Computed values

amorphous Si3N4 bearing 4.3 NH2 groups and 4.3 NH groups per square nanometer, surface N atom (bonded to 2 H and Si, and to Hf of the adsorbate; 0.1 Å above the adsorbate-free surface's top heavy atom) beside intact adsorbed HfBr4, coverage 0.86 per nm² / r²SCAN on r²SCAN+rVV10 geometries (remark: one small patch, and a learned potential made the glass; the surface is metastable, as it has a lower form; at best metastable, as a reacted form is lower) / atoms-in-molecules (AIM) charge on N in the ground state -1.66 e / atoms-in-molecules (AIM) charge on N with the core vacancy present and its charge counted -1.46 e